First-principles data

ωB97X-D3(BJ) run on TS of the addition channel leading to W(BCl2O)Cl5 in the gas-phase reaction of WOCl4 with BCl3, elementary reaction 2 of 2 in the spin-singlet route finished: imaginary frequency ν‡ (absolute value) = 215 cm⁻¹, sum of Hirshfeld charges on the atoms of the first reactant = 0.09 e
ωB97X-D3(BJ) run on the transition state of the gas-phase reaction HfCpCl3 + Si(NH2)3 → HfCpCl2 + SiCl(NH2)3, doublet path; second reactant: a molecular model of a K centre, which is a threefold Si with an unpaired electron; surface modeled: silicon nitride (remark: another of the model's groups binds in the highest saddle, which may lie too low) finished: imaginary frequency ν‡ (absolute value) = 213 cm⁻¹, Hf–Si distance for the extra bond between the two reactants = 2.74 Å, MBO of the extra Hf–Si bond between the two reactants = 0.44, Hf–N distance for the extra bond between the two reactants = 2.40 Å, MBO of the extra Hf–N bond between the two reactants = 0.43, sum of Hirshfeld charges on the atoms of the first reactant = -0.26 e
ωB97X-D3(BJ) run on the transition state of the gas-phase oxidative addition RhCp(CO) + H2O → RhHCp(OH)(CO), singlet path finished: imaginary frequency ν‡ (absolute value) = 1138 cm⁻¹, sum of Hirshfeld charges on the atoms of the first reactant = 0.19 e
ωB97X-D3(BJ) run on the transition state of the gas-phase abstraction AlH(CH3)2 + CH3 → Al(CH3)2 + CH4, doublet path finished: imaginary frequency ν‡ (absolute value) = 1204 cm⁻¹, Al–C distance for the extra bond between the two reactants = 2.24 Å, MBO of the extra Al–C bond between the two reactants = 0.53, sum of Hirshfeld charges on the atoms of the first reactant = -0.02 e, sum of atomic spin populations over the first reactant = 0.63
ωB97X-D3(BJ) run on transition state of the gas-phase ligand exchange Cu(iPr-amd) + AlCl3 → CuCl + Al(iPr-amd)Cl2, singlet path, step 2 of 2; iPr-amd: N,N'-diisopropylacetamidinate finished: imaginary frequency ν‡ (absolute value) = 76 cm⁻¹, Cu–Cl distance for the extra bond between the two reactants = 2.28 Å, MBO of the extra Cu–Cl bond between the two reactants = 0.52, sum of Hirshfeld charges on the atoms of the first reactant = 0.33 e
ωB97X-D3(BJ) run on transition state for the gas-phase abstraction reaction Ga(CH3)3 + H → Ga(CH2)(CH3)2 + H2, doublet reaction channel finished: imaginary frequency ν‡ (absolute value) = 1453 cm⁻¹, sum of Hirshfeld charges on the atoms of the first reactant = 0.03 e, sum of atomic spin populations over the first reactant = 0.57
ωB97X-D3(BJ) run on transition state of the gas-phase protolysis Ti(N(CH3)2)4 + N2H4 → Ti(N(CH3)2)3(NH2NH) + HN(CH3)2, singlet PES finished: imaginary frequency ν‡ (absolute value) = 1082 cm⁻¹, sum of Hirshfeld charges on the atoms of the first reactant = -0.14 e
ωB97X-D3(BJ) run on transition state for gas-phase oxidative addition of H2 to Rh(CH2CHCH2)(CO)2 to give RhH2(CH2CHCH2)(CO)2, elementary reaction 1 of 2 in the spin-singlet route finished: imaginary frequency ν‡ (absolute value) = 94 cm⁻¹, sum of Hirshfeld charges on the atoms of the first reactant = 0.00 e
ωB97X-D3(BJ) run on transition state of the gas-phase ligand exchange Ir(acac)(CO)2 + SiH2Cl2 → IrCl(CO)2 + SiH2ClOC(CH3)(CHC(CH3)(O)), singlet path, step 1 of 2; acac: acetylacetonate finished: imaginary frequency ν‡ (absolute value) = 40 cm⁻¹, sum of Hirshfeld charges on the atoms of the first reactant = 0.11 e
ωB97X-D3(BJ) run on transition state of the gas-phase reaction Al(CH3CH(CH3)O)(CH3)2 + SiH(OSiH3)3 → Al(Si(OSiH3)3)(CH3)2 + CH3CH(CH3)OH, singlet path, step 2 of 2; second reactant: a molecular model of a hydride; surface modeled: silica (remark: another of the model's groups binds in the highest saddle, which may lie too low) finished: imaginary frequency ν‡ (absolute value) = 108 cm⁻¹, Al–O distance for the extra bond between the two reactants = 1.95 Å, MBO of the extra Al–O bond between the two reactants = 0.47, sum of Hirshfeld charges on the atoms of the first reactant = 0.08 e
ωB97X-D3(BJ) run on transition state of the gas-phase reaction SiCl3(CH2CH2CH3) + Si(OH)3(Si(OH)3) → Si(OH)3(SiCl2(CH2CH2CH3)) + SiCl(OH)3, singlet path; second reactant: a molecular model of an oxygen vacancy, which is an Si-Si bond; surface modeled: silica (remark: another of the model's groups binds in the highest saddle, which may lie too low) finished: imaginary frequency ν‡ (absolute value) = 62 cm⁻¹, Si···Si separation in the additional bonding interaction between the two reactants = 2.58 Å, MBO(Si–Si) for the extra bond between the two reactants = 0.48, Cl–H distance for the extra bond between the two reactants = 2.11 Å, MBO of the extra Cl–H bond between the two reactants = 0.13, sum of Hirshfeld charges on the atoms of the first reactant = -0.27 e
ωB97X-D3(BJ) run on transition state for the abstraction channel leading to HfF3 + CH3F in the gas-phase reaction of HfF4 with CH3, doublet reaction channel finished: imaginary frequency ν‡ (absolute value) = 1082 cm⁻¹, Hf–C distance for the extra bond between the two reactants = 3.35 Å, MBO of the extra Hf–C bond between the two reactants = 0.36, sum of Hirshfeld charges on the atoms of the first reactant = -0.22 e, sum of atomic spin populations over the first reactant = 0.66
ωB97X-D3(BJ) run on transition state of the gas-phase reaction Hf(N(CH3)2)4 + cyclo[NHSiH2NHSiH2] → Hf(NHSiH2NHSiH2N(CH3)2)(N(CH3)2)3, singlet path, step 2 of 2; second reactant: a molecular model of a silazane ring of two Si; surface modeled: silicon nitride finished: imaginary frequency ν‡ (absolute value) = 97 cm⁻¹, sum of Hirshfeld charges on the atoms of the first reactant = 0.16 e
ωB97X-D3(BJ) run on activated complex of the gas-phase reaction in which SiH4 silylates SiH3N(CH3)2 to yield Si2H6 and HN(CH3)2, singlet PES finished: imaginary frequency ν‡ (absolute value) = 262 cm⁻¹, sum of Hirshfeld charges on the atoms of the first reactant = 0.34 e
ωB97X-D3(BJ) run on transition state for gas-phase oxidative addition of NH3 to PtCl2(CO) to give PtH(NH2)Cl2(CO), singlet PES finished: imaginary frequency ν‡ (absolute value) = 786 cm⁻¹, C–N distance for the extra bond between the two reactants = 3.90 Å, MBO of the extra C–N bond between the two reactants = 0.15, sum of Hirshfeld charges on the atoms of the first reactant = -0.01 e
ωB97X-D3(BJ) run on the transition state of the gas-phase oxidative addition Rh(acac) + CH4 → RhH(acac)(CH3), triplet path; acac: acetylacetonate finished: imaginary frequency ν‡ (absolute value) = 303 cm⁻¹, sum of Hirshfeld charges on the atoms of the first reactant = 0.10 e, sum of atomic spin populations over the first reactant = 1.85
ωB97X-D3(BJ) run on transition state (HfCl4 + SiH3NHSiH3 → Hf(N(SiH3)2)Cl3 + HCl, gas phase), singlet path; second reactant: a molecular model of an imide bridge; surface modeled: silicon nitride (remark: another of the model's groups binds in the highest saddle, which may lie too low) finished: imaginary frequency ν‡ (absolute value) = 187 cm⁻¹, Hf–Si distance for the extra bond between the two reactants = 2.93 Å, MBO of the extra Hf–Si bond between the two reactants = 0.19, Hf–H distance for the extra bond between the two reactants = 2.41 Å, MBO of the extra Hf–H bond between the two reactants = 0.15, sum of Hirshfeld charges on the atoms of the first reactant = -0.01 e
ωB97X-D3(BJ) run on transition state of the gas-phase reaction Si(CH3)3(N(CH3)2) + Si(OH)3(Si(OH)3) → Si(CH3)3(Si(OH)3) + Si(OH)3(N(CH3)2), singlet path; second reactant: a molecular model of an oxygen vacancy, which is an Si-Si bond; surface modeled: silica finished: imaginary frequency ν‡ (absolute value) = 25 cm⁻¹, sum of Hirshfeld charges on the atoms of the first reactant = 0.25 e
ωB97X-D3(BJ) run on transition state for the gas-phase ligand-exchange reaction InF3 + BH3 → InHF2 + BH2F, elementary reaction 2 of 2 in the spin-singlet route finished: imaginary frequency ν‡ (absolute value) = 128 cm⁻¹, In–B distance for the extra bond between the two reactants = 2.68 Å, MBO of the extra In–B bond between the two reactants = 0.19, sum of Hirshfeld charges on the atoms of the first reactant = 0.01 e
ωB97X-D3(BJ) run on the transition state of the gas-phase abstraction SiH2I2 + H → SiH2I + HI, doublet path finished: imaginary frequency ν‡ (absolute value) = 220 cm⁻¹, sum of Hirshfeld charges on the atoms of the first reactant = 0.00 e, sum of atomic spin populations over the first reactant = 0.58
ωB97X-D3(BJ) run on activated complex in the gas-phase reaction between WCl5 and Si(OCH3)(OSiH3)3 yielding W(CH3O)Cl4 and SiCl(OSiH3)3, doublet path; second reactant: a molecular model of a methoxy group; surface modeled: silica finished: imaginary frequency ν‡ (absolute value) = 64 cm⁻¹, sum of Hirshfeld charges on the atoms of the first reactant = 0.02 e, sum of atomic spin populations over the first reactant = 0.99
ωB97X-D3(BJ) run on transition state of the gas-phase reaction Mo(CO)5 + SiH3OH → MoH(OSiH3)(CO)5, singlet path; second reactant: a molecular model of a lone silanol, in its smallest model; surface modeled: silica finished: imaginary frequency ν‡ (absolute value) = 1168 cm⁻¹, C–H distance for the extra bond between the two reactants = 1.65 Å, MBO of the extra C–H bond between the two reactants = 0.22, sum of Hirshfeld charges on the atoms of the first reactant = 0.28 e
ωB97X-D3(BJ) run on the transition state of the gas-phase silylation SiHCl3 + Si2Cl6 → SiHCl2SiCl3 + SiCl4, singlet path finished: imaginary frequency ν‡ (absolute value) = 201 cm⁻¹, sum of Hirshfeld charges on the atoms of the first reactant = 0.18 e
ωB97X-D3(BJ) run on the transition state of the gas-phase protolysis Al(CH3)2Cl + CH3OH → Al(CH3O)(CH3)Cl + CH4, singlet path finished: imaginary frequency ν‡ (absolute value) = 1323 cm⁻¹, Al–H distance for the extra bond between the two reactants = 1.79 Å, MBO of the extra Al–H bond between the two reactants = 0.15, sum of Hirshfeld charges on the atoms of the first reactant = -0.03 e